First-principles data

CH3C(O)CHCCH2 adsorbed on Mo(321) by RPBE//rev-vdW-DF2 (remark: the same calculation in rev-vdW-DF2 missed its lab check on binding energies) → Gibbs free energy change on adsorption (harmonic) at 200 °C and 10 Pa -1.38 eV, Gibbs free energy change on adsorption (harmonic) at 300 °C and 10 Pa -1.05 eV, Gibbs free energy change on adsorption (harmonic) at 400 °C and 10 Pa -0.73 eV
HfI3/HfSi(210) adsorption system (Si-terminated surface, crystal axes chosen so that b < c < a) by r²SCAN+rVV10//rev-vdW-DF2 (remark: the same calculation in rev-vdW-DF2 missed its lab check on binding energies) → Gibbs free energy change on adsorption (harmonic) at 200 °C and 10 Pa -3.10 eV, Gibbs free energy change on adsorption (harmonic) at 300 °C and 10 Pa -2.81 eV, Gibbs free energy change on adsorption (harmonic) at 400 °C and 10 Pa -2.53 eV
cyclo-C(CH2CH3)(SiH3)CHCHCHCH/NiSi(111) (Ni/Si termination) by rev-vdW-DF2 (remark: this method missed its lab check on binding energies; some starts fell apart, so it may be short-lived) → Gibbs free energy change on adsorption (harmonic) at 200 °C and 10 Pa -0.25 eV, Gibbs free energy change on adsorption (harmonic) at 300 °C and 10 Pa 0.07 eV, Gibbs free energy change on adsorption (harmonic) at 400 °C and 10 Pa 0.38 eV
Al(N(CH3)2)2(acac)* on Al–Co-terminated CoAl(110), acac: acetylacetonate by r²SCAN+rVV10//rev-vdW-DF2 (remark: the same calculation in rev-vdW-DF2 missed its lab check on binding energies; the slab's lower magnetic state isn't used) → Gibbs free energy change on adsorption (harmonic) at 200 °C and 10 Pa -1.20 eV, Gibbs free energy change on adsorption (harmonic) at 300 °C and 10 Pa -0.82 eV, Gibbs free energy change on adsorption (harmonic) at 400 °C and 10 Pa -0.45 eV
atomic Cl adsorbed on Cu(111) by RPBE//rev-vdW-DF2 (remark: the same calculation in rev-vdW-DF2 missed its lab check on binding energies) → Gibbs free energy change on adsorption (harmonic) at 200 °C and 10 Pa -1.84 eV, Gibbs free energy change on adsorption (harmonic) at 300 °C and 10 Pa -1.63 eV, Gibbs free energy change on adsorption (harmonic) at 400 °C and 10 Pa -1.43 eV
IrO3/Ir(211) adsorption system by optB88-vdW//rev-vdW-DF2 (remark: the same calculation in rev-vdW-DF2 missed its lab check on binding energies) → Gibbs free energy change on adsorption (harmonic) at 200 °C and 10 Pa -2.96 eV, Gibbs free energy change on adsorption (harmonic) at 300 °C and 10 Pa -2.67 eV, Gibbs free energy change on adsorption (harmonic) at 400 °C and 10 Pa -2.39 eV
cyclo[CH2CH2CH2CHCH]* on Al-terminated Al3Ta(110) by rev-vdW-DF2 (remark: this method missed its lab check on binding energies) → Gibbs free energy change on adsorption (harmonic) at 200 °C and 10 Pa 0.70 eV, Gibbs free energy change on adsorption (harmonic) at 300 °C and 10 Pa 0.97 eV, Gibbs free energy change on adsorption (harmonic) at 400 °C and 10 Pa 1.24 eV
CH3C(CH3)O adsorbed on N/Ti-terminated TiN(100) by rev-vdW-DF2 (remark: this method missed its lab check on binding energies) → Gibbs free energy change on adsorption (harmonic) at 200 °C and 10 Pa 0.44 eV, Gibbs free energy change on adsorption (harmonic) at 300 °C and 10 Pa 0.72 eV, Gibbs free energy change on adsorption (harmonic) at 400 °C and 10 Pa 1.01 eV
RuO2 adsorbed on the (100) facet of RuAl with Al as the terminating layer by rev-vdW-DF2 (remark: this method missed its lab check on binding energies) → Gibbs free energy change on adsorption (harmonic) at 200 °C and 10 Pa -4.95 eV, Gibbs free energy change on adsorption (harmonic) at 300 °C and 10 Pa -4.68 eV, Gibbs free energy change on adsorption (harmonic) at 400 °C and 10 Pa -4.42 eV
atomic F adsorbed on Si-terminated tetragonal MoSi2(112) by RPBE//rev-vdW-DF2 (remark: the same calculation in rev-vdW-DF2 missed its lab check on binding energies) → Gibbs free energy change on adsorption (harmonic) at 200 °C and 10 Pa -4.20 eV, Gibbs free energy change on adsorption (harmonic) at 300 °C and 10 Pa -3.99 eV, Gibbs free energy change on adsorption (harmonic) at 400 °C and 10 Pa -3.78 eV
HCHO adsorbed on Rh(211) by r²SCAN+rVV10//rev-vdW-DF2 (remark: the same calculation in rev-vdW-DF2 missed its lab check on binding energies; the slab's lower magnetic state isn't used) → Gibbs free energy change on adsorption (harmonic) at 200 °C and 10 Pa -0.44 eV, Gibbs free energy change on adsorption (harmonic) at 300 °C and 10 Pa -0.20 eV, Gibbs free energy change on adsorption (harmonic) at 400 °C and 10 Pa 0.05 eV
CO adsorbed on the (010) surface of ScSi with mixed Sc/Si termination (lattice parameters c < a < b) by optB88-vdW//rev-vdW-DF2 (remark: the same calculation in rev-vdW-DF2 missed its lab check on binding energies; the program warned about an electronic state) → Gibbs free energy change on adsorption (harmonic) at 200 °C and 10 Pa -0.51 eV, Gibbs free energy change on adsorption (harmonic) at 300 °C and 10 Pa -0.27 eV, Gibbs free energy change on adsorption (harmonic) at 400 °C and 10 Pa -0.03 eV
C2H6 adsorbed on the (111) facet of NiSi2 with Si as the terminating layer by optB88-vdW//rev-vdW-DF2 (remark: the same calculation in rev-vdW-DF2 missed its lab check on binding energies) → Gibbs free energy change on adsorption (harmonic) at 200 °C and 10 Pa 0.69 eV, Gibbs free energy change on adsorption (harmonic) at 300 °C and 10 Pa 0.87 eV, Gibbs free energy change on adsorption (harmonic) at 400 °C and 10 Pa 1.05 eV
CH2CO/W(110) adsorption system by rev-vdW-DF2 (remark: this method missed its lab check on binding energies) → Gibbs free energy change on adsorption (harmonic) at 200 °C and 10 Pa -1.62 eV, Gibbs free energy change on adsorption (harmonic) at 300 °C and 10 Pa -1.34 eV, Gibbs free energy change on adsorption (harmonic) at 400 °C and 10 Pa -1.06 eV
SiCl3OH adsorbed on the (110) facet of Mo3Si with Si as the terminating layer by rev-vdW-DF2 (remark: this method missed its lab check on binding energies) → Gibbs free energy change on adsorption (harmonic) at 200 °C and 10 Pa 0.72 eV, Gibbs free energy change on adsorption (harmonic) at 300 °C and 10 Pa 0.98 eV, Gibbs free energy change on adsorption (harmonic) at 400 °C and 10 Pa 1.23 eV
CH3CH2NHCH3 adsorbed on δ-Ni2Si(100) (b < a < c setting) with Ni termination by r²SCAN+rVV10//rev-vdW-DF2 (remark: the same calculation in rev-vdW-DF2 missed its lab check on binding energies) → Gibbs free energy change on adsorption (harmonic) at 200 °C and 10 Pa -0.44 eV, Gibbs free energy change on adsorption (harmonic) at 300 °C and 10 Pa -0.18 eV, Gibbs free energy change on adsorption (harmonic) at 400 °C and 10 Pa 0.08 eV
SiClI3 adsorbate on Si-terminated RhSi(011) with the MnP structure (lattice axes b < a < c) by optB88-vdW//rev-vdW-DF2 (remark: the same calculation in rev-vdW-DF2 missed its lab check on binding energies; some starts fell apart, so it may be short-lived) → Gibbs free energy change on adsorption (harmonic) at 200 °C and 10 Pa 0.27 eV, Gibbs free energy change on adsorption (harmonic) at 300 °C and 10 Pa 0.53 eV, Gibbs free energy change on adsorption (harmonic) at 400 °C and 10 Pa 0.79 eV
adsorbed I atom on HfN(100) with mixed Hf–N termination by r²SCAN+rVV10//rev-vdW-DF2 (remark: the same calculation in rev-vdW-DF2 missed its lab check on binding energies; the program warned about an electronic state) → Gibbs free energy change on adsorption (harmonic) at 200 °C and 10 Pa -3.07 eV, Gibbs free energy change on adsorption (harmonic) at 300 °C and 10 Pa -2.87 eV, Gibbs free energy change on adsorption (harmonic) at 400 °C and 10 Pa -2.67 eV
(CH3)3CNH2 adsorbed on the (10-12) facet of TaSi2 with Si as the terminating layer by rev-vdW-DF2 (remark: this method missed its lab check on binding energies) → Gibbs free energy change on adsorption (harmonic) at 200 °C and 10 Pa 0.18 eV, Gibbs free energy change on adsorption (harmonic) at 300 °C and 10 Pa 0.44 eV, Gibbs free energy change on adsorption (harmonic) at 400 °C and 10 Pa 0.70 eV
SiCl3N(CH3)2 adsorbed on Si/Ti-terminated C54-TiSi2(131) (axes a < b < c) by optB88-vdW//rev-vdW-DF2 (remark: the same calculation in rev-vdW-DF2 missed its lab check on binding energies) → Gibbs free energy change on adsorption (harmonic) at 200 °C and 10 Pa 0.14 eV, Gibbs free energy change on adsorption (harmonic) at 300 °C and 10 Pa 0.43 eV, Gibbs free energy change on adsorption (harmonic) at 400 °C and 10 Pa 0.72 eV
Si2H6 adsorbed on the Si-terminated (112) surface of tetragonal WSi2 by optB88-vdW//rev-vdW-DF2 (remark: the same calculation in rev-vdW-DF2 missed its lab check on binding energies) → Gibbs free energy change on adsorption (harmonic) at 200 °C and 10 Pa 0.62 eV, Gibbs free energy change on adsorption (harmonic) at 300 °C and 10 Pa 0.84 eV, Gibbs free energy change on adsorption (harmonic) at 400 °C and 10 Pa 1.05 eV
cyclo-C(CHCH3)CHCHCHCH adsorbed on Ru(10-11) by rev-vdW-DF2 (remark: this method missed its lab check on binding energies) → Gibbs free energy change on adsorption (harmonic) at 200 °C and 10 Pa -2.57 eV, Gibbs free energy change on adsorption (harmonic) at 300 °C and 10 Pa -2.26 eV, Gibbs free energy change on adsorption (harmonic) at 400 °C and 10 Pa -1.96 eV
Al(N(CH3)2)Cl2 adsorbed on Al-terminated θ-CuAl2(001) by r²SCAN+rVV10//rev-vdW-DF2 (remark: the same calculation in rev-vdW-DF2 missed its lab check on binding energies) → Gibbs free energy change on adsorption (harmonic) at 200 °C and 10 Pa -1.04 eV, Gibbs free energy change on adsorption (harmonic) at 300 °C and 10 Pa -0.75 eV, Gibbs free energy change on adsorption (harmonic) at 400 °C and 10 Pa -0.47 eV
Co(acac)2 adsorbed on Co(0001), acac: acetylacetonate by rev-vdW-DF2 (remark: this method missed its lab check on binding energies) → Gibbs free energy change on adsorption (harmonic) at 200 °C and 10 Pa -0.97 eV, Gibbs free energy change on adsorption (harmonic) at 300 °C and 10 Pa -0.62 eV, Gibbs free energy change on adsorption (harmonic) at 400 °C and 10 Pa -0.28 eV
ring species cyclo[CH2CH2CH2CH2CH2CH2CH2CH2] adsorbed on Si-terminated PtSi(011), axes ordered b < a < c by optB88-vdW//rev-vdW-DF2 (remark: the same calculation in rev-vdW-DF2 missed its lab check on binding energies) → Gibbs free energy change on adsorption (harmonic) at 200 °C and 10 Pa 0.49 eV, Gibbs free energy change on adsorption (harmonic) at 300 °C and 10 Pa 0.73 eV, Gibbs free energy change on adsorption (harmonic) at 400 °C and 10 Pa 0.97 eV
adsorbed CH3CCH on Co/Si-terminated CoSi2(110) by RPBE//rev-vdW-DF2 (remark: the same calculation in rev-vdW-DF2 missed its lab check on binding energies) → Gibbs free energy change on adsorption (harmonic) at 200 °C and 10 Pa -0.32 eV, Gibbs free energy change on adsorption (harmonic) at 300 °C and 10 Pa -0.05 eV, Gibbs free energy change on adsorption (harmonic) at 400 °C and 10 Pa 0.23 eV
SiF3N(CH3)2 adsorbed on the (10-12) facet of NbSi2 with Si as the terminating layer by rev-vdW-DF2 (remark: this method missed its lab check on binding energies) → Gibbs free energy change on adsorption (harmonic) at 200 °C and 10 Pa 0.76 eV, Gibbs free energy change on adsorption (harmonic) at 300 °C and 10 Pa 1.02 eV, Gibbs free energy change on adsorption (harmonic) at 400 °C and 10 Pa 1.28 eV
adsorbed Al(CH3)Cl2 on Al/Rh-terminated RhAl(110) by rev-vdW-DF2 (remark: this method missed its lab check on binding energies; some starts fell apart, so it may be short-lived) → Gibbs free energy change on adsorption (harmonic) at 200 °C and 10 Pa -0.54 eV, Gibbs free energy change on adsorption (harmonic) at 300 °C and 10 Pa -0.29 eV, Gibbs free energy change on adsorption (harmonic) at 400 °C and 10 Pa -0.03 eV
AlCpI2 adsorbed on Al/Sc-terminated Al3Sc(111) by rev-vdW-DF2 (remark: this method missed its lab check on binding energies) → Gibbs free energy change on adsorption (harmonic) at 200 °C and 10 Pa -1.11 eV, Gibbs free energy change on adsorption (harmonic) at 300 °C and 10 Pa -0.84 eV, Gibbs free energy change on adsorption (harmonic) at 400 °C and 10 Pa -0.56 eV
CH3CCH/Ni(111) adsorption system by rev-vdW-DF2 (remark: this method missed its lab check on binding energies) → Gibbs free energy change on adsorption (harmonic) at 200 °C and 10 Pa -1.43 eV, Gibbs free energy change on adsorption (harmonic) at 300 °C and 10 Pa -1.17 eV, Gibbs free energy change on adsorption (harmonic) at 400 °C and 10 Pa -0.91 eV
adsorbed SiF4 on Co/Si-terminated CoSi(100) by rev-vdW-DF2 (remark: this method missed its lab check on binding energies) → Gibbs free energy change on adsorption (harmonic) at 200 °C and 10 Pa 0.84 eV, Gibbs free energy change on adsorption (harmonic) at 300 °C and 10 Pa 1.05 eV, Gibbs free energy change on adsorption (harmonic) at 400 °C and 10 Pa 1.25 eV
CH3I adsorbed on Si-terminated TiSi(210) (axes b < c < a) by r²SCAN+rVV10//rev-vdW-DF2 (remark: the same calculation in rev-vdW-DF2 missed its lab check on binding energies) → Gibbs free energy change on adsorption (harmonic) at 200 °C and 10 Pa 0.17 eV, Gibbs free energy change on adsorption (harmonic) at 300 °C and 10 Pa 0.39 eV, Gibbs free energy change on adsorption (harmonic) at 400 °C and 10 Pa 0.61 eV